DFT results

formula; space group; method; La-5d N(E_F) per eV per La atom; La-4f N(E_F) per eV per La atom; Rh-4d N(E_F) per eV per Rh atom; Ga-4s N(E_F) per eV per Ga atom; Ga-4p N(E_F) per eV per Ga atom
monoclinic La2RhGa; P2_1/m; r2SCAN; 0.73; 0.094; 0.24; 0.065; 0.63